Simulation summary

scandium cadmium germanide Sc16CdGe11 (space group P-4) by r²SCAN (remark: the magnetic order is undecided) → net magnetic moment μ 0.05 μB per atom
CsHfZrTi4GaSi9Te2 (space group Pmmm) by r²SCAN+rVV10 → net magnetic moment μ 0.00 μB per atom
KNbTe2 (space group P63/mmc) by optB86b-vdW → net magnetic moment μ 0.00 μB per atom
Lu2YC (space group P63mc) by r²SCAN+D4 (remark: the magnetic order is undecided) → net magnetic moment μ 0.13 μB per atom
hafnium vanadium oxide HfV3O6 (space group R3) by r²SCAN (remark: the magnetic order is undecided) → net magnetic moment μ 0.00 μB per atom
zinc indium tin nitride ZnInSnN3 (space group Pnnm) by r²SCAN → net magnetic moment μ 0.00 μB per atom
Co2SeS3 (space group Pm) by r²SCAN → net magnetic moment μ 0.33 μB per atom
Ca3Pd2C12 (space group R-3m) by r²SCAN → net magnetic moment μ 0.00 μB per atom